Relaxed structures from a DFT study of these cases:
- an O vacancy with added 2 H near the interface of amorphous HfO2 on amorphous SiO2
- an O vacancy near the interface of amorphous HfO2 on amorphous SiO2

They can include metastable forms and reference structures, such as a clean host or a free molecule. Learned potentials proposed many of the starting structures, and made any amorphous part.

A periodic cell (H2Hf40O149Si35, charge +1, net moment 1 μB), relaxed in r2SCAN:
226
Lattice="11 0 0 0 11 0 0 0 24.3671" pbc="T T T"
O 7.035 3.686 0.07
Hf 8.05 7.351 0.131
Si 8.007 2.376 0.19
Hf 3.274 10.751 0.264
O 0.783 8.661 0.436
O 1.228 3.294 0.565
O 7.059 1.236 0.927
Hf 4.342 7.608 0.937
O 9.326 2.815 1.061
Hf 10.622 4.643 1.146
O 6.266 7.998 1.244
Hf 10.806 10.268 1.223
O 1.562 0.273 1.278
O 8.731 5.819 1.422
O 9.062 8.722 1.374
Hf 7.3 10.083 1.487
O 3.977 0.859 1.871
O 3.367 9.253 1.907
O 9.124 0.158 1.973
Hf 2.281 2.148 2.074
O 0.67 5.91 2.269
O 4.283 3.336 2.431
O 3.462 6.689 2.499
Hf 5.709 1.917 2.672
O 7.42 2.994 2.949
O 0.25 9.115 2.93
O 5.835 10.765 2.899
O 0.283 1.775 2.952
Hf 9.295 1.923 3.083
Hf 7.911 4.964 3.139
O 9.838 4.162 3.202
Hf 1.675 7.624 3.25
O 7.593 9.164 3.294
O 1.927 3.707 3.39
Hf 9.389 8.304 3.407
Hf 3.688 10.473 3.522
Hf 3.93 4.979 3.621
O 5.965 5.46 3.584
O 2.557 1.052 3.92
O 8.185 0.604 4.323
Hf 0.478 4.976 4.303
O 8.34 6.674 4.254
O 10.925 7.128 4.417
O 2.727 8.802 4.527
O 5.399 1.669 4.619
O 2.246 6.042 4.666
Hf 6.68 10.14 4.813
Hf 1.095 2.109 4.94
O 9.928 2.287 5.184
O 4.688 10.189 5.216
O 9.32 9.103 5.304
O 3.977 3.934 5.364
O 7.644 4.429 5.392
O 6.193 8.22 5.417
Hf 6.573 6.257 5.542
O 0.285 0.22 5.587
O 4.54 6.34 5.604
O 1.383 3.901 5.915
Hf 9.206 0.385 6.042
O 10.22 5.292 6.027
Hf 4.168 8.368 6.12
Hf 9.868 7.3 6.19
Hf 4.467 2.198 6.3
Hf 9.082 3.654 6.5
O 2.468 1.625 6.599
Hf 2.801 5.189 6.597
O 7.312 10.675 6.673
O 8.072 6.753 7.029
Hf 0.86 10.119 7.081
O 8.402 1.859 7.184
O 0.455 8.066 7.186
O 2.779 9.656 7.366
O 4.889 0.563 7.504
O 3.223 7.028 7.522
O 5.921 2.891 7.593
O 9.866 10.31 7.713
O 5.115 8.755 7.896
O 3.431 3.711 7.99
O 0.029 3.028 8.074
O 1.239 5.571 8.104
Hf 6.779 1 8.164
O 5.795 5.744 8.172
Hf 1.859 2.25 8.42
O 8.857 4.279 8.431
O 0.954 0.407 8.62
Hf 1.723 7.462 8.801
Hf 7.775 5.979 8.895
Hf 4 10.353 8.898
Hf 5.125 4 9.245
Hf 10.826 4.628 9.249
Hf 4.933 7.364 9.319
O 3.327 1.276 9.495
O 6.09 10.483 9.521
O 9.684 6.433 9.574
O 8.409 0.999 9.654
O 3.251 8.502 9.734
O 0.459 8.937 9.708
Hf 10.165 10.761 9.666
O 6.983 7.581 9.8
O 3.812 5.812 9.987
O 5.973 2.179 10.058
O 6.948 4.564 10.214
O 1.376 3.591 10.329
Hf 7.979 2.795 10.585
O 1.116 6.372 10.581
O 9.103 9.248 10.669
Hf 7.082 9.418 10.799
O 10.84 0.954 11.036
O 4.004 3.637 11.025
O 9.785 3.73 10.958
Hf 10.488 7.723 10.951
O 3.934 10.57 11.229
Hf 4.194 1.665 11.349
O 5.288 8.351 11.348
Hf 2.593 5.069 11.417
Hf 0.264 2.621 11.881
H 8.893 5.657 12.164
Si 4.246 9.3 12.154
O 2.362 1.843 12.309
O 8.985 6.611 12.318
O 7.265 10.677 12.279
O 7.867 2.24 12.434
O 0.241 8.054 12.737
O 5.406 1.505 12.886
O 2.965 8.63 12.94
O 0.947 4.344 13.009
Si 6.941 1.051 13.063
O 3.415 5.859 13.051
H 7.361 8.217 13.26
O 5.099 9.789 13.478
O 0.305 1.796 13.734
Si 8.32 7.228 13.745
Si 1.848 1.392 13.799
O 2.105 10.824 14.056
O 9.554 4.199 14.257
Si 0.062 7.676 14.28
Si 2.394 9.299 14.293
Si 0.171 4.578 14.436
Si 4.25 5.988 14.4
O 5.245 7.325 14.416
O 7.665 5.975 14.5
O 7.287 0.851 14.636
O 5.064 4.604 14.635
O 9.477 7.967 14.603
O 0.336 6.163 14.705
Si 5.322 8.886 14.777
O 2.755 2.191 14.853
O 1.183 8.582 15.052
Si 8.376 4.717 15.269
O 3.715 9.228 15.499
O 6.64 9.425 15.54
O 7.183 3.742 15.798
O 0.642 3.844 15.791
O 3.405 6.238 15.782
Si 7.469 10.866 15.868
Si 5.566 3.872 16.001
Si 3.32 1.968 16.34
O 4.87 2.43 16.293
O 9.034 10.847 16.313
O 9.195 5.263 16.535
O 3.031 0.414 16.727
O 0.168 1.401 16.82
Si 0.79 2.901 17.092
Si 3.39 9.909 17.068
O 6.73 0.381 17.205
O 5.05 4.801 17.249
Si 4.149 6.155 17.231
O 2.394 2.808 17.364
O 5.209 7.387 17.416
Si 9.88 0.639 17.473
O 2.374 8.942 17.819
O 4.718 9.903 17.88
Si 8.869 5.693 18.051
O 7.512 6.519 18.06
O 9.057 1.819 18.259
Si 6.149 10.408 18.34
O 0.074 3.466 18.435
O 3.053 6.396 18.391
Si 6.39 7.524 18.546
O 6.989 9.035 18.533
O 10.073 6.617 18.551
O 10.284 10.562 18.61
O 8.646 4.358 18.919
Si 2.561 7.824 19.023
Si 9.631 3.096 19.099
O 5.934 0.218 19.682
O 1.144 7.652 19.684
Si 10.616 7.257 19.921
O 5.864 7.11 20.017
O 3.605 8.362 20.146
Si 9.869 10.222 20.148
O 9.831 8.618 20.31
O 8.403 10.787 20.515
O 9.697 2.831 20.704
Si 7.017 0.552 20.818
O 7.208 2.14 20.823
O 10.464 6.155 21.095
Si 4.707 7.577 21.067
O 10.961 10.93 21.108
Si 8.382 2.873 21.661
O 3.942 6.311 21.71
O 7.858 4.35 22.03
O 5.414 8.578 22.146
O 6.35 0.073 22.191
O 1.07 7.498 22.518
Si 0.465 0.342 22.584
O 1.02 1.88 22.587
O 5.224 4.245 22.638
Si 10.694 6.575 22.653
O 2.625 4.12 22.779
Si 3.899 5.158 22.877
O 1.76 10.282 22.909
Si 6.114 9.742 23.046
O 8.556 2.043 23.052
Si 6.704 4.641 23.148
O 9.457 7.45 23.152
Si 1.989 2.816 23.519
O 6.773 6.182 23.535
Si 1.633 8.658 23.46
O 10.433 0 23.745
O 10.835 5.335 23.68
O 3.208 8.6 23.837
O 7.494 9.326 23.787
O 3.1 1.792 24.123
O 3.963 5.933 24.287
O 5.232 10.197 24.341

A periodic cell (H2Hf40O149Si35, charge +2), relaxed in r2SCAN:
226
Lattice="11 0 0 0 11 0 0 0 24.3671" pbc="T T T"
O 7.033 3.704 0.087
Hf 8.062 7.353 0.144
Si 7.996 2.387 0.196
Hf 3.288 10.762 0.229
O 0.792 8.706 0.51
O 1.224 3.269 0.568
O 7.028 1.26 0.931
Hf 4.363 7.63 0.893
O 9.315 2.812 1.089
Hf 10.636 4.625 1.143
O 1.602 0.278 1.276
O 6.282 8.005 1.261
Hf 10.802 10.343 1.299
O 9.068 8.726 1.394
O 8.751 5.818 1.467
Hf 7.272 10.076 1.475
O 3.979 0.881 1.871
O 3.372 9.259 1.897
O 9.045 0.152 1.986
Hf 2.238 2.114 2.07
O 0.678 5.898 2.28
O 4.202 3.379 2.491
O 3.494 6.712 2.467
Hf 5.676 1.951 2.659
O 5.845 10.784 2.91
O 0.205 1.509 2.985
O 7.395 3.017 2.974
O 0.237 9.147 2.972
Hf 9.26 1.893 3.098
O 9.852 4.135 3.242
Hf 7.937 4.969 3.167
Hf 1.688 7.665 3.185
O 7.585 9.156 3.301
O 1.603 3.525 3.402
Hf 9.384 8.309 3.415
Hf 3.723 10.462 3.5
Hf 4.04 5.08 3.636
O 6.018 5.502 3.618
O 2.569 1.03 3.946
Hf 0.43 5.03 4.311
O 8.38 6.668 4.312
O 8.195 0.618 4.386
O 10.964 7.134 4.411
O 2.759 8.769 4.486
O 5.388 1.681 4.605
O 2.246 6.008 4.585
Hf 6.691 10.114 4.818
Hf 1.114 2.013 4.965
O 9.975 2.327 5.219
O 4.704 10.158 5.199
O 3.891 3.896 5.299
O 9.308 9.109 5.328
O 6.203 8.185 5.431
O 7.663 4.41 5.454
Hf 6.621 6.239 5.641
O 4.556 6.271 5.596
O 0.27 0.198 5.695
O 1.295 3.895 5.818
O 10.211 5.304 6.012
Hf 9.194 0.398 6.107
Hf 4.167 8.337 6.096
Hf 9.865 7.316 6.206
Hf 4.451 2.207 6.273
O 2.426 1.638 6.609
Hf 9.113 3.648 6.569
Hf 2.795 5.179 6.556
O 7.319 10.665 6.684
O 8.111 6.75 7.076
O 0.446 8.096 7.17
Hf 0.842 10.122 7.216
O 8.447 1.849 7.345
O 2.748 9.63 7.348
O 4.83 0.545 7.435
O 3.18 7.024 7.433
O 5.903 2.879 7.563
O 9.836 10.337 7.818
O 5.102 8.74 7.856
O 0.096 3.083 8.035
O 3.44 3.745 7.957
O 1.255 5.597 8.004
Hf 6.683 0.943 8.158
O 5.904 5.786 8.187
Hf 1.894 2.299 8.452
O 8.963 4.301 8.486
O 0.979 0.46 8.764
Hf 1.738 7.501 8.775
Hf 3.932 10.357 8.899
Hf 7.87 6.019 8.99
Hf 5.238 4.017 9.23
Hf 10.923 4.724 9.195
O 9.834 6.539 9.392
Hf 5.05 7.448 9.352
O 3.39 1.312 9.465
O 5.885 10.498 9.498
O 8.15 0.513 9.708
O 3.285 8.482 9.71
O 0.506 8.999 9.653
Hf 10.164 10.813 9.701
O 7.115 7.713 9.759
O 6.091 2.162 10.034
O 3.96 5.835 9.973
O 7.062 4.487 10.168
O 1.391 3.614 10.317
Hf 8.122 2.631 10.534
O 1.181 6.341 10.495
O 10.158 1.65 10.642
Hf 7.217 9.627 10.69
O 9.257 9.343 10.82
O 4.045 3.618 10.957
Hf 10.501 7.713 10.99
O 9.759 4.086 11.14
Hf 4.239 1.655 11.326
Hf 2.703 5.115 11.342
O 5.386 8.463 11.282
O 3.864 10.589 11.255
H 9.464 4.863 11.671
Hf 0.309 2.703 11.903
O 9.098 6.658 12.106
Si 4.317 9.326 12.143
O 2.322 1.818 12.204
O 7.237 10.71 12.287
O 7.873 2.246 12.386
O 0.457 7.955 12.686
O 5.414 1.556 12.89
O 3.081 8.557 12.915
O 0.897 4.292 13.046
O 3.428 5.853 13.009
Si 6.941 1.082 13.082
H 7.387 8.182 13.12
O 0.277 1.573 13.543
Si 8.407 7.19 13.482
O 5.14 9.822 13.476
Si 1.851 1.287 13.703
O 2.191 10.745 13.93
Si 0.11 7.644 14.223
Si 2.457 9.222 14.247
O 9.56 4.147 14.268
O 7.724 5.976 14.318
Si 4.274 6.005 14.361
O 5.283 7.322 14.366
O 9.524 7.954 14.425
Si 0.142 4.576 14.484
O 7.318 0.875 14.638
O 5.055 4.606 14.575
O 0.365 6.146 14.733
Si 5.373 8.877 14.748
O 2.676 2.147 14.771
O 1.22 8.564 15.013
Si 8.355 4.766 15.195
O 3.753 9.186 15.471
O 6.67 9.429 15.527
O 7.169 3.785 15.744
O 3.421 6.263 15.735
O 0.625 3.791 15.797
Si 5.553 3.874 15.941
Si 7.482 10.867 15.866
Si 3.306 1.938 16.247
O 4.847 2.422 16.172
O 9.04 10.83 16.323
O 9.154 5.339 16.47
O 3.035 0.379 16.618
O 0.177 1.356 16.823
Si 3.396 9.888 17.022
Si 0.801 2.852 17.098
O 6.725 0.389 17.191
O 5.023 4.785 17.196
Si 4.147 6.156 17.196
O 2.412 2.764 17.309
O 5.214 7.378 17.403
Si 9.886 0.61 17.488
O 2.372 8.936 17.784
O 4.702 9.919 17.868
Si 8.869 5.699 18.011
O 7.513 6.519 18.09
O 9.068 1.794 18.268
Si 6.137 10.417 18.325
O 0.106 3.419 18.448
O 3.045 6.397 18.352
O 10.083 6.598 18.543
Si 6.387 7.528 18.542
O 6.975 9.043 18.523
O 10.284 10.539 18.634
O 8.668 4.342 18.852
Si 2.555 7.823 18.993
Si 9.642 3.085 19.088
O 5.925 0.227 19.671
O 1.146 7.651 19.677
Si 10.62 7.243 19.911
O 5.858 7.12 20.016
O 3.598 8.361 20.122
Si 9.849 10.199 20.165
O 9.825 8.594 20.322
O 8.38 10.764 20.524
O 9.681 2.849 20.701
Si 7.001 0.546 20.814
O 7.198 2.133 20.84
Si 4.691 7.578 21.049
O 10.491 6.147 21.099
O 10.913 10.914 21.155
Si 8.371 2.881 21.661
O 3.925 6.309 21.692
O 7.844 4.357 22.037
O 6.328 0.061 22.188
O 5.39 8.561 22.161
Si 0.433 0.351 22.613
O 1 1.886 22.591
O 1.057 7.507 22.574
O 5.215 4.255 22.652
Si 10.694 6.568 22.655
O 2.612 4.128 22.785
Si 3.887 5.169 22.866
O 1.732 10.297 22.939
Si 6.115 9.725 23.035
O 8.557 2.062 23.064
Si 6.696 4.652 23.157
O 9.453 7.433 23.159
Si 1.988 2.812 23.505
Si 1.605 8.679 23.505
O 6.769 6.188 23.569
O 10.827 5.328 23.696
O 10.432 0.036 23.813
O 3.193 8.63 23.836
O 7.497 9.314 23.78
O 3.107 1.79 24.098
O 3.95 5.956 24.271
O 5.247 10.17 24.356

A periodic cell (H2Hf40O149Si35), relaxed in r2SCAN:
226
Lattice="11 0 0 0 11 0 0 0 24.3671" pbc="T T T"
O 7.038 3.675 0.067
Si 8.003 2.366 0.178
Hf 8.031 7.36 0.152
Hf 3.326 10.766 0.21
O 1.19 3.271 0.56
O 0.821 8.72 0.594
O 7.032 1.254 0.92
Hf 4.33 7.594 0.882
O 9.312 2.797 1.075
Hf 10.589 4.621 1.151
O 6.239 8.039 1.196
O 1.641 0.27 1.274
O 9.037 8.71 1.408
Hf 10.826 10.399 1.392
O 8.71 5.835 1.493
Hf 7.272 10.098 1.476
O 3.489 9.301 1.843
O 3.99 0.907 1.858
O 9.016 0.144 1.989
Hf 2.23 2.109 2.062
O 0.652 5.872 2.283
O 4.163 3.39 2.51
O 3.438 6.715 2.461
Hf 5.654 1.967 2.688
O 0.161 1.393 2.921
O 5.839 10.807 2.92
O 7.377 3.022 2.97
O 0.197 9.138 3.016
Hf 9.239 1.889 3.112
O 9.816 4.128 3.225
Hf 7.9 4.98 3.218
Hf 1.617 7.627 3.213
O 7.533 9.14 3.304
O 1.514 3.464 3.4
Hf 9.327 8.288 3.426
Hf 3.73 10.466 3.484
O 5.979 5.513 3.619
Hf 4.013 5.098 3.66
O 2.547 1.015 3.915
Hf 0.389 4.982 4.335
O 8.345 6.671 4.341
O 8.178 0.598 4.367
O 10.915 7.098 4.409
O 2.769 8.763 4.436
O 5.363 1.702 4.621
O 2.193 5.985 4.583
Hf 6.67 10.113 4.849
Hf 1.119 1.968 4.994
O 9.997 2.334 5.173
O 4.679 10.202 5.217
O 3.894 3.888 5.305
O 9.271 9.095 5.327
O 7.643 4.431 5.445
O 6.142 8.185 5.448
O 4.482 6.299 5.558
O 0.281 0.166 5.714
Hf 6.547 6.229 5.714
O 1.29 3.871 5.814
O 10.184 5.295 6.039
Hf 9.198 0.34 6.087
Hf 4.123 8.387 6.116
Hf 9.84 7.301 6.237
Hf 4.455 2.204 6.331
O 2.431 1.639 6.614
Hf 9.08 3.624 6.582
Hf 2.778 5.158 6.568
O 7.285 10.662 6.701
O 8.048 6.817 7.063
O 0.49 8.051 7.102
O 8.373 1.84 7.151
Hf 0.808 10.093 7.281
O 2.764 9.729 7.35
O 3.193 7.027 7.451
O 4.879 0.577 7.553
O 5.93 2.899 7.568
O 9.781 10.328 7.79
O 3.441 3.684 7.924
O 5.084 8.785 7.886
O 0.013 3.063 7.995
O 1.283 5.51 7.987
O 5.864 5.791 8.04
Hf 6.764 1.005 8.229
Hf 1.834 2.252 8.496
O 8.798 4.266 8.501
O 0.865 0.494 8.723
Hf 1.682 7.414 8.757
Hf 4.005 10.338 8.949
Hf 7.814 6.093 8.968
O 9.847 6.552 9.129
Hf 5.124 4.021 9.227
Hf 10.845 4.657 9.202
Hf 4.905 7.373 9.295
O 3.321 1.264 9.532
O 0.435 8.964 9.547
O 8.445 1.17 9.63
O 6.083 10.483 9.639
O 3.18 8.483 9.65
O 6.936 7.66 9.786
Hf 10.046 10.836 9.767
O 3.814 5.771 9.886
O 5.987 2.234 10.024
O 6.867 4.679 10.184
O 1.415 3.542 10.253
O 1.077 6.259 10.44
Hf 7.998 2.977 10.534
O 9.031 9.255 10.642
Hf 10.418 7.7 10.825
O 9.875 3.741 10.871
O 4.013 3.637 11.014
Hf 6.986 9.397 11.042
O 10.837 0.922 11.174
O 5.097 8.265 11.262
O 3.881 10.55 11.31
Hf 4.206 1.658 11.399
Hf 2.612 5.079 11.415
O 8.975 6.551 11.711
Hf 0.294 2.656 11.868
O 7.582 10.926 12.112
Si 4.24 9.273 12.234
O 2.42 1.931 12.405
O 7.885 2.503 12.399
O 0.44 7.858 12.492
H 7.338 8.002 12.745
O 5.525 1.483 12.838
O 1.035 4.401 12.94
O 3.504 5.974 12.937
Si 7.115 1.193 12.991
Si 8.358 6.988 13.127
O 5.531 9.678 13.19
O 3.108 8.754 13.271
O 1.659 10.803 13.727
Si 1.794 1.389 13.839
O 0.331 2.045 13.794
O 7.703 5.788 13.974
Si 0.037 7.584 14.023
O 5.574 7.278 14.147
O 9.422 7.762 14.074
O 9.643 4.167 14.32
Si 4.412 6.124 14.26
Si 0.24 4.566 14.399
Si 2.157 9.456 14.414
O 7.558 0.949 14.527
O 5.029 4.642 14.539
O 0.392 6.151 14.637
Si 5.891 8.827 14.563
O 0.879 8.627 14.911
O 2.774 1.793 15.037
O 7.388 9.326 15.005
Si 8.369 4.821 15.096
H 5.021 9.2 15.625
Si 7.773 10.803 15.628
O 7.198 3.863 15.705
O 3.651 6.545 15.656
O 2.994 9.781 15.739
O 0.72 3.922 15.801
Si 5.582 3.952 15.905
O 4.959 2.489 16.207
O 9.265 10.91 16.259
O 8.944 5.674 16.353
Si 3.441 2.02 16.49
O 6.726 0.09 16.827
O 0.379 1.453 16.841
Si 0.927 2.991 17.096
O 5.005 4.847 17.146
Si 4.353 6.34 17.115
O 2.53 3.071 17.314
O 5.672 7.26 17.323
Si 3.262 10.119 17.282
O 3.315 0.711 17.416
Si 10.082 0.659 17.444
O 4.711 9.66 17.795
Si 8.991 5.746 17.961
Si 6.141 10.318 18.099
O 9.187 1.777 18.227
O 2.254 9.277 18.217
O 3.298 6.764 18.258
O 0.193 3.461 18.468
O 10.363 6.433 18.458
O 7.069 9.07 18.543
O 8.737 4.291 18.602
O 7.849 6.633 18.602
Si 6.564 7.538 18.645
O 10.484 10.588 18.588
Si 9.707 3.094 19.028
Si 2.638 7.98 19.125
O 6.051 0.331 19.333
O 1.318 7.422 19.792
Si 10.749 7.15 19.855
O 5.828 7.18 20.037
O 9.979 8.555 20.134
Si 9.955 10.168 20.067
O 3.615 8.463 20.336
O 8.467 10.725 20.352
Si 7.055 0.47 20.579
O 9.66 2.905 20.648
O 7.227 2.05 20.787
O 10.462 6.14 21.097
Si 4.705 7.566 21.134
O 10.913 10.854 21.185
Si 8.353 2.845 21.617
O 3.929 6.257 21.683
O 6.333 10.85 21.874
O 7.778 4.307 21.984
O 5.435 8.416 22.322
Si 0.416 0.317 22.643
O 0.966 1.861 22.596
O 0.994 7.525 22.629
O 5.186 4.209 22.672
Si 10.632 6.584 22.651
O 2.57 4.107 22.759
Si 3.859 5.128 22.862
O 8.559 2.049 23.034
Si 6.154 9.719 22.981
O 1.726 10.283 22.971
Si 6.676 4.615 23.146
O 9.382 7.455 23.118
Si 1.95 2.8 23.503
O 6.772 6.141 23.58
Si 1.585 8.678 23.561
O 10.747 5.347 23.704
O 3.186 8.606 23.836
O 7.518 9.368 23.786
O 10.436 0.014 23.863
O 3.087 1.803 24.092
O 5.269 10.328 24.21
O 3.909 5.91 24.267

A periodic cell (H2Hf40O149Si35, charge +1, net moment 1 μB), relaxed in r2SCAN:
226
Lattice="11 0 0 0 11 0 0 0 24.3671" pbc="T T T"
O 7.041 3.694 0.06
Hf 8.03 7.357 0.146
Si 7.987 2.368 0.167
Hf 3.309 10.773 0.209
O 1.195 3.265 0.566
O 0.787 8.738 0.564
O 7.013 1.257 0.908
Hf 4.318 7.61 0.893
O 9.306 2.795 1.053
Hf 10.593 4.622 1.144
O 6.235 8.025 1.201
O 1.633 0.273 1.26
O 9.026 8.714 1.402
Hf 10.816 10.405 1.389
O 8.713 5.829 1.473
Hf 7.262 10.094 1.474
O 3.98 0.902 1.854
O 3.446 9.291 1.863
O 9.002 0.148 1.984
Hf 2.221 2.105 2.069
O 0.652 5.872 2.283
O 4.159 3.388 2.511
O 3.441 6.718 2.472
Hf 5.649 1.964 2.68
O 0.163 1.403 2.9
O 5.832 10.805 2.916
O 7.374 3.018 2.955
O 0.198 9.135 3.004
Hf 9.241 1.892 3.096
O 9.817 4.128 3.215
Hf 7.899 4.973 3.192
Hf 1.63 7.637 3.224
O 7.536 9.146 3.302
O 1.522 3.466 3.412
Hf 9.329 8.286 3.415
Hf 3.725 10.464 3.492
O 5.98 5.512 3.615
Hf 4.011 5.095 3.662
O 2.546 1.016 3.916
Hf 0.392 4.988 4.33
O 8.342 6.667 4.318
O 8.183 0.606 4.362
O 10.918 7.103 4.41
O 2.756 8.77 4.467
O 5.366 1.701 4.618
O 2.197 5.989 4.592
Hf 6.673 10.122 4.842
Hf 1.13 1.985 4.997
O 10.009 2.336 5.164
O 4.684 10.193 5.218
O 3.892 3.897 5.316
O 9.283 9.093 5.318
O 7.643 4.423 5.425
O 6.161 8.19 5.447
O 4.493 6.303 5.566
O 0.296 0.165 5.668
Hf 6.56 6.237 5.677
O 1.289 3.885 5.827
O 10.188 5.299 6.033
Hf 9.215 0.342 6.07
Hf 4.143 8.378 6.128
Hf 9.852 7.308 6.229
Hf 4.464 2.214 6.324
O 2.443 1.644 6.612
Hf 9.081 3.627 6.552
Hf 2.775 5.168 6.581
O 7.306 10.662 6.693
O 8.062 6.789 7.053
O 0.494 8.042 7.127
O 8.403 1.836 7.154
Hf 0.843 10.083 7.212
O 2.791 9.705 7.368
O 4.886 0.581 7.536
O 3.204 7.027 7.473
O 5.94 2.902 7.573
O 9.83 10.318 7.759
O 3.442 3.691 7.939
O 5.106 8.762 7.895
O 0.04 3.044 8.019
O 1.28 5.532 8.019
O 5.846 5.778 8.075
Hf 6.782 1.007 8.2
Hf 1.858 2.25 8.502
O 8.819 4.246 8.475
O 0.927 0.458 8.677
Hf 1.714 7.434 8.798
Hf 7.814 6.033 8.944
Hf 4.024 10.352 8.944
Hf 5.135 4.018 9.234
Hf 10.851 4.646 9.208
O 9.812 6.514 9.226
Hf 4.931 7.377 9.327
O 8.45 1.101 9.642
O 3.336 1.259 9.551
O 0.461 8.953 9.586
O 6.112 10.479 9.559
O 3.241 8.501 9.706
Hf 10.144 10.82 9.724
O 6.955 7.613 9.788
O 3.822 5.798 9.92
O 5.992 2.211 10.039
O 6.899 4.632 10.191
O 1.418 3.56 10.272
Hf 8.007 2.907 10.548
O 1.094 6.289 10.484
O 9.098 9.293 10.634
O 9.857 3.74 10.882
Hf 10.425 7.685 10.874
Hf 7.076 9.399 10.882
O 4.02 3.65 11.01
O 10.884 0.946 11.129
Hf 4.226 1.681 11.418
Hf 2.614 5.081 11.427
O 5.242 8.364 11.386
O 3.982 10.592 11.352
Hf 0.287 2.671 11.874
O 8.944 6.683 11.857
O 7.332 10.77 12.24
Si 4.282 9.323 12.304
O 2.425 1.941 12.406
O 7.932 2.34 12.39
O 0.379 7.917 12.565
O 5.497 1.569 12.916
O 1.05 4.408 12.943
Si 7.048 1.139 13.046
O 3.511 5.944 12.978
H 7.292 8.099 12.959
O 3.006 8.707 13.104
Si 8.338 7.091 13.282
O 5.253 9.767 13.573
O 1.655 10.809 13.736
Si 1.8 1.396 13.831
O 0.333 2.041 13.795
O 7.712 5.855 14.114
Si 0.016 7.614 14.098
O 9.642 4.144 14.237
O 9.414 7.848 14.242
Si 4.348 6.058 14.336
O 5.473 7.276 14.346
Si 2.164 9.419 14.306
Si 0.234 4.568 14.384
O 7.52 0.928 14.587
O 5.032 4.605 14.588
O 0.359 6.152 14.64
Si 5.841 8.805 14.717
O 2.786 1.808 15.029
O 0.94 8.617 14.962
Si 8.41 4.774 15.102
O 7.308 9.351 15.211
O 3.16 9.71 15.562
O 7.222 3.831 15.722
O 3.516 6.394 15.715
Si 7.866 10.839 15.697
O 0.723 3.919 15.784
Si 5.611 3.918 15.942
O 9.408 10.934 16.185
O 4.968 2.458 16.267
O 9.137 5.474 16.366
H 5.223 9.238 16.432
Si 3.426 2.025 16.488
O 0.442 1.474 16.888
O 7.054 0.194 17.058
Si 0.935 3.034 17.106
Si 3.277 10.11 17.1
O 5.057 4.836 17.187
Si 4.167 6.197 17.193
O 2.546 3.092 17.323
O 4.914 9.843 17.329
O 3.227 0.672 17.371
Si 10.124 0.692 17.441
O 5.263 7.349 17.542
Si 8.952 5.732 17.939
O 2.479 9.134 18.058
O 9.215 1.837 18.171
O 7.617 6.554 18.164
Si 6.271 10.368 18.158
O 3.023 6.47 18.309
O 0.181 3.533 18.459
O 10.203 6.574 18.497
O 6.943 8.991 18.615
O 10.444 10.607 18.604
O 8.72 4.352 18.735
Si 6.432 7.451 18.663
Si 9.707 3.127 19.038
Si 2.616 7.859 19.075
O 5.89 0.265 19.41
O 1.208 7.658 19.761
Si 10.664 7.251 19.885
O 5.943 7.015 20.136
Si 9.87 10.225 20.082
O 3.719 8.326 20.173
O 9.839 8.615 20.2
O 8.36 10.781 20.27
Si 6.962 0.506 20.619
O 9.638 2.854 20.644
O 7.156 2.086 20.76
O 10.47 6.183 21.088
Si 4.744 7.495 21.13
O 10.812 10.913 21.201
Si 8.318 2.844 21.601
O 3.9 6.25 21.702
O 6.302 10.902 21.942
O 7.772 4.314 21.969
O 5.409 8.449 22.269
Si 0.38 0.34 22.649
O 0.947 1.876 22.595
O 1.015 7.517 22.62
O 5.181 4.214 22.677
Si 10.65 6.584 22.658
O 2.563 4.109 22.771
Si 3.851 5.122 22.887
O 1.689 10.291 22.936
O 8.506 2.034 23.01
Si 6.132 9.713 22.997
Si 6.675 4.628 23.137
O 9.402 7.453 23.134
Si 1.944 2.797 23.504
O 6.767 6.161 23.545
Si 1.57 8.693 23.546
O 10.765 5.334 23.689
O 3.17 8.631 23.835
O 7.507 9.352 23.77
O 10.411 0.044 23.875
O 3.086 1.791 24.066
O 3.909 5.92 24.282
O 5.259 10.281 24.252
